optB88-vdW//rev-vdW-DF2 predicts that the reaction Al(CH3CH(CH2)CH3)3* → Al(CH3CH(CH2)CH3)2* + CH3CH(CH2)CH3* on Al-terminated Ni2Al3(10-11) (remark: the same calculation in rev-vdW-DF2 missed its lab check) has an Ea from the adsorbed reactant of 0.03 eV and an ETS relative to the gas-phase reactant of -1.54 eV.

HSE06 on r2SCAN geometries gives MgZnO2 (Pmc21) with 6.25% of the O sites occupied by H (2.6×10²¹ cm⁻³) (ordered alloy, periodic array of neutral dopants, site beside 2 Mg and 2 Zn, at the undoped r2SCAN lattice, site symmetry m, no spin-orbit coupling) (remark: not checked against measurements; another form is close in energy, and other methods may prefer it) a penetration of the Fermi level into the rigid conduction band of the undoped host filled with as many electrons of 1.589 eV and a density of states at the Fermi energy for a rigid-band model of the pristine host with equal electron density of 3.3e+21 per eV per cm³.

HSE06 on r2SCAN geometries gives an H atom (neighbours Zn at 1.82 Å (which has 4 O), In at 1.93 Å (4 O); nearest O at 2.53 and 2.54 Å) at an O vacancy with one H 2.2 Å away (charge -1; as H on metal; the missing O was bonded to 1 In, 1 Ga and 2 Zn; the metals nearest to the vacant site are Ga at 1.7 Å, Zn at 1.8 Å, Zn at 2.3 Å, In at 2.4 Å and Zn at 2.9 Å) in non-crystalline InGaZnO4 formed by cooling at 3 kelvin per picosecond (remark: such values missed their lab check, which had only other elements; a learned potential made the glass; metals trap two of the electrons, and in HSE06 such forms are almost never as stable as charge +1) an electric quadrupole coupling constant C_Q of the ²H nucleus of -0.031 MHz and a η (EFG) of 0.83.

transition-state theory on rev-vdW-DF2//r2SCAN+rVV10 predicts that the reaction H2O(g) + Cl* → OH* + HCl(g) (exchange with a surface group; the molecule's H atom bonds to the surface group's Cl atom, and the rest of the molecule stays on the surface) at a surface Al atom on otherwise clean (10-10)-oriented AlN surface (with an H-terminated N neighbour, 1.23 nm² supercell) (remark: not checked against measurements; a barrierless path may exist; the products lie above the transition state; the saddle may be that of another motion) has a lg(r/s⁻¹) per free surface site, gas → TS, 1 Torr, 1100 °C of 2.1, a lg(r/s⁻¹) per free surface site, gas → TS, 1 Torr, 1350 °C of 2.4 and a lg(r/s⁻¹) per free surface site, gas → TS, 1 Torr, 1600 °C of 2.6.

DD-PBE0 on HSE06 geometries predicts that La on Al's site next to La on Al's site in α-Al2O3 in R-3c (charge +1, spin 1/2, about C1 symmetry, nucleus: Al with 6 O at 1.80 to 2.01 Å, 1.96 Å from the atom with the most spin) has an e²qQ/h of ²⁷Al of 4.32 MHz and a net spin within the atom's Voronoi cell of -0.009 electrons.

r2SCAN ΔSCF predicts that an O atom (neighbours Ga at 1.82 Å (which has 4 O), Ga at 1.91 Å (5 O), Ga at 1.95 Å (5 O); 3.56 Å from the defect) at an O vacancy holding one H (charge -1; as H on metal; the missing O was bonded to 3 Ga; nearest metals Ga at 1.8 Å, Ga at 1.8 Å, Ga at 2.5 Å, Ga at 3.4 Å and Ga at 3.7 Å) in amorphous GaZnO_x (Ga/Zn = 5/1) (remark: not checked against measurements; a learned potential made the glass; metals trap two of the electrons; without the cell's charged background, about 0.2 eV higher per unit of positive charge) has an O 1s core-level binding energy shift relative to the O average in the defect-free film of -0.29 eV.

RPBE//r2SCAN+rVV10 gives the etch step *GaF3 + *O + HF(g) + H2O(g) → *GaF3-F + *O-H + H2O(g) (HF splitting its H-F bond over GaF3 and O, with H2O as the proton's relay) on β-Ga2O3(010) covered by 2.9 terminal F and 8.7 bridging F atoms per nm² (1.37 nm² supercell) (remark: not checked against measurements; the product is barely a minimum; the surface is metastable, as it has a lower form) a reaction energy from separated reactants to adsorbed products of -0.71 eV and a desorption energy of the gas-phase product of 0.41 eV.

RPBE predicts that a periodically ordered alloy containing 1 N_As per 8 As lattice sites in gallium monoarsenide (GaAs) in F-43m (neutral Ga8As7N supercell, space group F-43m) has a mean a-axis lattice parameter in terms of the host cell of 5.663 Å.

PBEsol on HSE06 geometries predicts that a Si vacancy (charge -1; spin moment 1 μB; 2.1 Å into the Si0.5Ge0.5 from the interface; nearest its centre are Ge at 2.0 Å, Si at 2.0 Å and Ge at 2.0 Å) in a stack of pseudomorphic Si0.5Ge0.5 on Si(001) (remark: atoms' shifts narrowly missed their lab check; one small model of the interface) has a defect-induced ΔEB(Si 2p) (initial state, one atom 3.6 Å from the defect center, higher of 2 distinct values there) of 0.09 eV, an initial-state contribution to the defect-induced Si 2p binding-energy shift of an atom 3.7 Å from the defect's center of -0.19 eV, a change in Si 2p binding energy on introducing the defect (initial-state model, 2-atom average for the lower-valued of 2 kinds of site 3.8 Å from the defect centre) of -0.30 eV, a defect-induced ΔEB(Si 2p) (initial state, one atom 3.8 Å from the defect center, higher of 2 distinct values there) of -0.21 eV, a defect-induced Ge 2p core-level binding energy shift (initial-state approximation, mean of 3 atoms at 3.9 Å from the defect centre) of -0.26 eV and a defect-induced Si 2p core-level binding energy shift (initial-state approximation, mean of 2 atoms at 3.9 Å from the defect centre) of -0.37 eV.

transition-state theory on r2SCAN+rVV10 gives one NH3 molecule in a-SiOₓ (x = 1.75, Si40O70 model) (at one cell's bottleneck, in a ring of 10 Si and 9 O atoms, centred 1.86 Å from the nearest atom of the undisturbed glass, closest contact H to O 2.09 Å) (remark: not checked against measurements; the glass is a bond-switching model; may hold only below about 10^3 Pa; a lower path may be missing; uncertain by an order of magnitude or more; a real film may be far more permeable) a cell-specific log10 permeability (mol/(m s Pa), dilute gas, T = 25 °C) of -25.8.

DD-r2SCAN predicts that a substitutional Ni impurity at the B site (Ni_B) in c-boron nitride (total magnetic moment 2 μB for q = +1 and 3 μB for q = 0) (remark: such barriers missed their lab check, and real ones can be far lower) has a Marcus barrier for valence-band hole capture by the 0 charge state of 0.00 eV.

r2SCAN on HSE06 geometries gives a substitutional C impurity at the O site next to a substitutional F impurity at the O site (C_O–F_O) in ordered Hf0.5Zr0.5O2 in Pc (polar orthorhombic phase, Hf and Zr in alternate (001) planes, charge -2, spin 1/2, on the O site with 1 Hf and 2 Zr at a mean 2.11 Å and the O site with 2 Hf and 2 Zr at a mean 2.19 Å, about C1 symmetry, nucleus: Zr with 6 O at 2.11 to 2.43 Å and 1 F at 2.14 Å, with the most spin) a net spin within the atom's Voronoi cell of 0.381 electrons.

rev-vdW-DF2 gives RuAl(110) slab, Al/Ru-terminated, with adsorbed atomic C an adsorbate net charge from Bader charge analysis of -0.84 e, a change in work function due to adsorption of one adsorbate per 1.01 nm² of 0.18 eV and a highest unscaled harmonic adsorbate frequency ω_max of 619 1/cm.

B3LYP-D4/C-PCM gives the first transition state in the aqueous cleavage of the Ti-N bond of Ti(OH)3-NHTi(OH)3 (a cluster model of the oxidised surface of a nitride of Ti) by HF2⁻ (3 further explicit waters, etchant at 1 mol/L, a path on which the metal first binds the new group; at this point: Ti-F forms) an unsigned wavenumber of the imaginary mode of 157 1/cm, a Ti···F distance for the bond being formed of 2.390 Å and an angle of the bond being formed to the leaving-group bond of 97 °.

ωB97X-D3(BJ) gives the reaction of Pt(CH3O)2F4 with CH3OH to form Pt(CH3O)3F3 and HF in the gas phase a reacting Pt-F bond length in reactant 1 of 1.89 Å, a Mayer bond order (MBO) of the reactive Pt–F bond in the first reactant of 0.74, a Hirshfeld atomic charge on platinum in reactant 1 of 0.80 e, a separation between the H and O atoms of the second reactant's reacting bond of 0.96 Å and a Mayer bond order of the second reactant's reacting hydrogen–oxygen bond of 0.98.

HISS gives an O vacancy with added 2 H near the interface of amorphous Al2O3 on ZnO(11-20) (distance from interface 1 into the ZnO: 0.5 Å) (remark: one site in one model; the passivant doesn't stay bonded at the defect; a nearby site is lower; a lower state of another sort isn't counted; not checked against measurements) a binding energy w.r.t. 2 gas-phase H atoms (positive when bound), Fermi level at the valence band edge of ZnO of 10.24 eV and a dissociation energy into 2 free H atoms, Fermi level at midgap of ZnO of 6.80 eV.